Calculated properties

Calculations on Ru adatom on free-standing 1L 1H-MoSe<sub>2</sub> with one top-face Se atom exchanged for O with HSE06+rVV10 on r2SCAN+rVV10 geometries (remark: not checked against measurements; a trap on the path costs more to leave; from below, a trap on the path costs more to leave; assumes that the spin changes freely) yield a top-to-bottom penetration barrier (E<sub>b</sub>) from the as-landed adsorbed state of 1.20 eV and an E<sub>a</sub> for penetration of the sheet from below, from the landing site of 1.32 eV.

With r2SCAN (VASP), we obtain for Pb on Si's site at the coherent twin boundary on (111) in Si (Fd-3m) (charge 0) a defect relaxation volume away from the fault, in the bulk-like region of 14.2 Å^3.

Calculations on the reaction O-H* + Hf(NMe2)4 → O-Hf(NMe2)3* + HNMe2 (Hf(NMe2)4 = tetrakis(dimethylamido)hafnium) at a full inhibitor layer of ethanethiol (bound by EtSH + OH* → C2H5S* + H2O; 3.3 per nm²) on OH-terminated amorphous HfO<sub>2</sub> (6.7 OH nm⁻²) (surface cell area 1.19 nm², p = 10 Pa) with transition-state theory on r2SCAN+rVV10 (remark: not checked against measurements; from a constrained structure, not a true saddle; one patch of a glass that a learned potential made; with estimated vibrations) yield a log₁₀ of the net reaction rate per surface site (s⁻¹) at 150 °C, side reactions ignored of -9.1, a log₁₀ of the net reaction rate per surface site (s⁻¹) at 250 °C, side reactions ignored of -8.4 and a log₁₀ of the net reaction rate per surface site (s⁻¹) at 350 °C, side reactions ignored of -7.9.

With r2SCAN+rVV10//rev-vdW-DF2, we obtain for BH<sub>2</sub>Cl* → BH<sub>2</sub>* + Cl* on Cu(111) (remark: not checked against measurements) a reaction energy at infinite separation of the adsorbed species of -0.05 eV.

Calculations on polar orthorhombic (Pca21) HfO2 with Al on 6.25% of the cation sites and compensating vacancies on 1.56% of the O sites ((111) film at -1% biaxial strain, one quasi-random Hf30Al2O63 cell, single domain, axis 1 the long one and 3 along the polarization as counted from fluorite) with r²SCAN (remark: not checked against measurements) yield a piezoelectric tensor component e<sub>33</sub> of -1.47 C m⁻², a piezoelectric tensor component e<sub>31</sub> of -1.63 C m⁻², a piezoelectric tensor component e<sub>32</sub> of -1.65 C m⁻², a piezoelectric tensor component e<sub>15</sub> of -0.27 C m⁻² and a piezoelectric tensor component e<sub>24</sub> of 0.83 C m⁻².

Calculations on an isolated O⁰–Cd⁰ atom pair (lowest electronic state found, relative to the separated-atom limit) with scalar-relativistic MP2 (remark: not checked against measurements) yield an interatomic potential at 1.8 Å of -1.290 eV and an interatomic potential at 2 Å of -1.013 eV.

Calculations on the H<sub>3</sub>PO<sub>4</sub>-promoted aqueous-phase hydrolysis of the Si-O linkage in the Si(OSiH<sub>3</sub>)<sub>2</sub>F-OSiH<sub>3</sub> cluster representing SiO<sub>2</sub> (associative pathway, 3 additional explicit waters, etchant concentration 1 mol/L) with ωB97M-V/SMD//B3LYP-D4 (remark: this method missed its lab check; the change with temperature is unreliable) yield a Gibbs free energy of activation ΔG‡ at 80 °C for the greatest climb from the reactants or any previously reached minimum of 79.8 kJ/mol, a lg(k/s⁻¹) per bond from Eyring theory at 80 °C and c(etchant) = 1 mol/L of 1.1, a Gibbs free energy of activation ΔG‡ at 160 °C for the greatest climb from the reactants or any previously reached minimum of 98.2 kJ/mol and a lg(k/s⁻¹) per bond from Eyring theory at 160 °C and c(etchant) = 1 mol/L of 1.1.

With LAK with a full core hole on r2SCAN geometries, we obtain for an O atom (neighbours Zn at 1.96 Å (which has 4 O), In at 2.08 Å (5 O), In at 2.09 Å (6 O); 3.01 Å from the defect) at an O vacancy (charge 0; the missing O was bonded to 1 In and 2 Ga; nearest metals Ga at 1.6 Å, Ga at 1.6 Å, In at 2.7 Å, Ga at 3.2 Å and Zn at 3.3 Å) in amorphous oxide with a metal composition of In:Ga:Zn = 2:1:2 (1 eV line broadening, absolute energy scale set by the measured peak of ZnO) (remark: not checked against measurements; a learned potential made the glass) an O K-edge XANES peak height (absolute cross section, peak 1 of 3) of 0.76 Mb, a σ<sub>abs</sub> at O K-edge peak 2 of 3 of 0.75 Mb and a maximum cross-section of the 3rd of 3 peaks in the O K-edge absorption spectrum of 0.91 Mb.

Calculations on the gas-phase ion-pair formation e⁻ + SnH2Me → SnHMe⁺ (rearranged) + H⁻ + e⁻ with CCSD(T)//ωB97X-D3(BJ) (remark: not checked against measurements) yield a 0 K thermochemical threshold energy of 8.48 eV.

Calculations on a Ga atom (bonded to 1 H at 1.84 Å and 4 N at 1.98 to 2.04 Å; bonded to the added H; 4.2 Å into the Al0.25Ga0.75N from the interface at the Ga face (0001) of GaN) (the lower in binding energy of 2 such) at interstitial H (charge -1; 4.8 Å into the Al0.25Ga0.75N from the interface at the Ga face (0001) of GaN) in a stack of pseudomorphic Al<sub>0.25</sub>Ga<sub>0.75</sub>N/GaN(0001) with PBEsol ΔSCF on HSE06 geometries (remark: atoms' shifts narrowly missed their lab check; one small model of the interface; the alloy is an ordered stand-in) yield a Ga 2p core-level shift relative to the same atom in the defect-free structure of -0.68 eV, a Ga 2p initial-state shift referenced to the same atom without the defect of -0.69 eV and a core-hole screening contribution to the Ga 2p shift with respect to the same atom in the absence of the defect of 0.01 eV.

With rev-vdW-DF2//r2SCAN+rVV10, we obtain for hydroxylated anatase TiO2(001), with 4.7 terminal OH per nm², after replacing 4.7 OH per nm² by Cl (1.28 nm² cell) a vacuum level offset between the modified and unmodified surfaces (modified minus unmodified), referenced to the bulk-like region of the slab of 0.73 eV.

With r²SCAN, we obtain for an O atom (bonded to 1 In, 1 Ga and 1 Zn; 3.88 Å from the defect) at an O vacancy holding one H (charge +1; as H on metal; the missing O was bonded to 1 In, 1 Ga and 1 Zn; nearest metals Zn at 1.8 Å, In at 2.0 Å, Ga at 2.8 Å, Zn at 3.0 Å and Zn at 3.3 Å) in a-InGaZnO<sub>4</sub> at a low density of 5.24 g/cm³ (remark: not checked against measurements; a learned potential made the glass; the structure isn't a minimum in HSE06; without the cell's charged background, about 0.2 eV higher per unit of positive charge; with the core hole its sign may differ) an initial-state O 1s core-level shift (CLS) from the mean O binding energy in the defect-free film of -0.19 eV and a change in the atom's initial-state O 1s binding energy on introducing the defect of -0.05 eV.

With harmonic transition-state theory on r2SCAN+rVV10//rev-vdW-DF2, we obtain for the reaction Ti(N(CH3)2)(NH2)(Cp)* → Ti(NH2)(Cp)* + N(CH3)2* on N/Ti-terminated TiN(100) (remark: the same calculation in rev-vdW-DF2 missed its lab check on barriers) a log10 of the forward rate constant in s⁻¹ at 200 °C of -2.0, a log10 of the forward rate constant in s⁻¹ at 300 °C of 0.7, a log10 of the forward rate constant in s⁻¹ at 400 °C of 2.5 and a log10 of the reverse rate coefficient in s⁻¹ per surface site at 300 °C, for unit coverages of the reacting species of 6.9.

With HSE06-D3(BJ) on r2SCAN+rVV10 geometries, we obtain for the midpoint configuration between AbC AcB and AbC BaC in antiparallel-stacked bilayer HfS<sub>2</sub> (out-of-plane pressure of 4 GPa, stacking labeled bottom to top, anions in uppercase) (remark: not checked against measurements; sensitive to the layer spacing, which this method didn't relax) a relative energy (enthalpy) vs. AbC AcB stacking of 40.78 meV per unit cell.

Calculations on the B<sub>C</sub>-N<sub>C</sub> associate in 4H-silicon carbide (#186) (4H polytype, charge 0, on the C site with 4 Si at 1.89 Å and the C site with 4 Si at 1.88 to 1.90 Å, atom: Si with 2 C at 1.88 Å, 1 B at 1.89 Å and 1 N at 1.95 Å, 1.9 Å from the defect) with PBEsol ΔSCF on r2SCAN geometries (remark: such values missed their lab check; the frozen core may make Si's shifts 10 to 20% too large) yield a Si 2p core-level shift relative to the same site in the perfect crystal of -0.12 eV and a Si 2p binding energy minus its site-averaged value in the defect-free lattice of -0.10 eV.

With r2SCAN on r2SCAN+rVV10 geometries, we obtain for a C atom (bonded to 3 H and C; one of 3 alike) of intact adsorbed tBuNH2 on bare (110) face of NiAl (surface coverage 1.08 nm⁻²) a ground-state Bader charge of C of -0.04 e and a peak-to-peak variation of the initial-state carbon 1s shift among like atoms of 0.30 eV.

With r²SCAN, we obtain for oxygen vacancy in amorphous mixed In–Zn oxide, metal ratio In:Zn = 1:5 (remark: a learned potential made the glass; probably too shallow; leaves out levels buried in the valence band; some of its traps are shallow in r2SCAN, and may ionise in a larger cell) a scatter (standard deviation) over sites of the occupied Kohn-Sham defect level, q = 0 of 0.27 eV.

With PBE0-D3(BJ)//ωB97X-D3(BJ), we obtain for the gas-phase dissociation Ga(MeCp)Me2 → Ga(MeCp)Me + CH3 (remark: not checked against measurements) a dissociation energy at 0 K of 3.06 eV.

With optB88-vdW//rev-vdW-DF2, we obtain for Ir(cyclo[CCHCHCHCH]) adsorbed on Si-terminated IrSi(011) (axes b < a < c) (remark: the same calculation in rev-vdW-DF2 missed its lab check) a formation energy relative to Ir(s), CH<sub>4</sub>(g) and H<sub>2</sub>(g) of 5.67 eV.

With PW6B95-D3(BJ)//ωB97X-D3(BJ), we obtain for the gas-phase reaction HF + Si(OH)3(Si(OH)3) → SiH(OH)3 + SiF(OH)3 (second reactant: a molecular model of an oxygen vacancy, which is an Si-Si bond; surface modeled: silica) (remark: not checked against measurements) a reaction enthalpy ΔH<sub>r</sub> (298 K) of -173.1 kJ/mol.

Calculations on a surface N atom (bonded to 2 Si, and to Hf of the adsorbate; 0.4 Å below the adsorbate-free surface's top heavy atom; one of 3 alike) beside the adsorbed product of the step HfCl3* → HfCl2* + Cl* (earlier: HfCl4 dissociates at its bond to Cl) on pristine β-Si<sub>3</sub>N<sub>4</sub>(0001) (surface coverage 0.67 nm⁻²) with r2SCAN on r2SCAN+rVV10 geometries (remark: the surface is metastable, as it has a lower form; the product may have lower forms) yield a ground-state Bader charge of N of -2.12 e, a final-state Bader charge of N, including the core-hole charge of -1.62 e and a peak-to-peak variation of the initial-state nitrogen 1s shift among like atoms of 0.05 eV.

Calculations on the gas-phase reaction MoCpH(CO)3 → MoCpH(CO)2 + CO with r2SCAN-D4//PBE0-D3(BJ) (remark: this method missed its lab check; a ground state's spin is unsure) yield a bond dissociation enthalpy, ΔH_298 of 234.9 kJ/mol.

With r²SCAN, we obtain for the point defect Au<sub>i</sub> in quartz (silica) (#154) (q = +1) (remark: such values missed their lab check) an initial-state chemical shift of the O 1s binding energy with respect to the defect-free host, averaged over 2 atoms located 2.1 Å from the center of the defect of 2.47 eV, an average initial-state O 1s core-level shift (CLS, binding-energy scale) from pristine bulk for 2 atoms in the shell 2.7 Å from the defect center, lower in value of the shell's 2 environments of 1.10 eV, an initial-state O 1s core-level binding energy shift relative to the pristine crystal, averaged over 2 atoms at 2.7 Å from the defect center (higher value of 2 inequivalent site types at that distance) of 1.17 eV, an initial-state chemical shift of the O 1s binding energy with respect to the defect-free host, averaged over 2 atoms located 3.2 Å from the center of the defect of 0.85 eV and a defect-induced change in the 1s binding energy of one oxygen atom 3.5 Å from the center of the defect (initial-state model, relative to the perfect crystal) of 0.78 eV.

With optB88-vdW//rev-vdW-DF2, we obtain for the surface reaction Mo(NH)(OH)Cl<sub>2</sub>(ads) → Mo(NH)(OH)Cl(ads) + Cl(ads) on the Mo/N-terminated (001) plane of β-Mo<sub>2</sub>N (remark: this method puts whole depositions too far uphill; the program warned about an electronic state) a reaction energy at infinite separation of the adsorbed species of 0.21 eV.